DFT results

## interstitial-type H defect near the boundary of non-crystalline La2O3 on non-crystalline SiO2, a-La2O3 side, 2.8 Å from interface 1, nearest neighbors 1 La and 1 O (q = +1), 4 La (q = -1)
HISS results
remark: one site in one model; shallow levels aren't counted; its depth differs with its charge
stable defect charge at E_F − E_V = 0, with E_V that of a-La2O3: 1 e
equilibrium defect charge in the n-type limit, E_F = E_C of amorphous La2O3: -1 e